Calculated properties

Q: What does a mean-field microkinetic model on optB88-vdW//rev-vdW-DF2 (worse than guessing on published processes) give for thermal ALD of Co on Co(0001) using CoCl2 and H2O (doses: 10 Pa for 2 s then 100 Pa for 10 s, with 5 s purges) (remark: this model missed its lab check; growth may be false or begin too cold, as the functionals may put it too far downhill; no growth of Co, with solid CoCl2 favoured; that may be false, as this functional puts deposition too far uphill)?
A: The net Co growth per cycle (100 °C) is 0.00 atoms/nm² and the net Co growth per cycle (200 °C) is 0.00 atoms/nm².

Task: estimate the B2GP-PLYP-D3(BJ)//ωB97X-D3(BJ) result for the gas-phase dissociation TeH(OMe) → TeH + OCH3 (remark: not checked against measurements).
Answer: bond dissociation energy at 0 K 2.00 eV